Calculated properties

Within WC, the hcp Cu (101̄0) surface (thickness t = 6.6 Å) is found to have a density of states within about 0.2 eV of the Fermi level of 0.374 states/eV per atom. Within GGA-PBE, Pd4As3PBr4 (space group P1) is found to have a mean distance from As to its 4 nearest neighbours of 2.492 Å. Within HSEsol, the (100) surface of In2GaAs3 (space group I-4m2) (8.4 Å film) is found to have an ionization potential of 5.32 eV. Within GGA-PBEsol, the Co₂GeSi (0 0 1) surface (space group #4) (thickness t = 17.9 Å) is found to have a theoretical band gap of 0.00 eV. Within PBE+D3(BJ), the neutral Pt vacancy (V_Pt) (next to 3 S and 3 Se) in Sn₂Pt₂SSe₇ (space group #156) (simulation box of 36 atoms) is found to have a mean outward shift of the defect site's first shell of neighbours of 0.080 Å and a largest shift of a host atom of 0.261 Å. SnBiSbTe₄ (space group #160) was studied in MS2 (remark: doubtful: it includes the strain energy of another functional's geometry), where its energy of formation equals -0.19 eV per atom. Within HSE06@PBE, the (001) surface of ZnTa2O6 (space group C2) (11.7 Å film) is found to have an ionization potential of 7.35 eV. A neutral S vacancy (next to 3 Zr) in ZrMoS4 (space group P-6m2) (24-atom cell) was studied in DFT-LDA (remark: doubtful: the average over energy may be far from the value at the Fermi level itself, and can even change the other way), where its density of states within about 0.4 eV of the Fermi level equals 0.294 states/eV per atom.